formula  space group  functional  result
Te3Y5  P6_3/mcm  r2SCAN+rVV10  total DOS at the Fermi energy calculated with SOC 0.52 per eV per atom
CoMg30MnO32  P4/mmm  r2SCAN+U  ΔE_hull 4 meV atom⁻¹; volumetric mass density 3.75 g/cm³
F2OSn2  C2/m  r2SCAN+rVV10  F 2p PDOS per atom integrated over occupied states 5.6; centre of gravity of the occupied F 2p states with respect to the top of the valence band -4.99 eV
Ag2MgSnTe4  I-4  r2SCAN+rVV10 shifted to the HSE06 gap  n∞ 2.97; ε_inf 8.82; refractive index n (λ = 589 nm) 2.93; Δn (long-wavelength limit) 0.004; optical birefringence at 589 nm 0.118; photon energy hν at the 1 per micron onset of direct absorption 1.18 eV